Simulation summary

Task: estimate the r²SCAN result for rhombohedral Gd6OsO12 (R-3).
Answer: theoretical VBM–CBM gap 0.2 eV

Task: estimate the r²SCAN result for orthorhombic HfFeGe (Pnma).
Answer: Hf atomic magnetic moment μ(Hf) -0.14 μB and Fe atomic magnetic moment μ(Fe) 2.44 μB